Simulation summary

a (111) superlattice of perovskite BaTiO3 and BaSnO3, 2 and 2 cation planes in turn, stress-free, space group R-3m
functional: DD-PBE0 on r²SCAN+rVV10 geometries
remark: not checked against measurements; its symmetry isn't settled
calculated band gap: 4.15 eV

polar orthorhombic (Pca21) Hf0.5Zr0.5O2 with N on 3.12% of the anion sites and compensating vacancies on 1.56% of the O sites, (111) film at 0% biaxial strain, one quasi-random Hf16Zr16O61N2 cell
functional: HSE06 on r²SCAN+rVV10 geometries
remark: not checked against measurements
calculated band gap (counting any defect levels): 4.64 eV

antipolar o-Hf₀.₂₅Zr₀.₇₅O₂ (Pbca) with 12.5% Al cation substitution compensated by 3.12% vacancies on the O sublattice, fully relaxed, single Zr₂₁Hf₇Al₄O₆₂ SQS
functional: HSE06 on r²SCAN+rVV10 geometries
remark: not checked against measurements
calculated band gap (counting any defect levels): 5.23 eV

AbC AbC-stacked parallel CdCl₂-on-ZrSe₂ heterobilayer, registry given bottom first, anions in caps, strained to a shared lattice constant a
functional: HSE06 on r²SCAN+rVV10 geometries
remark: not checked against measurements
calculated band gap: 1.22 eV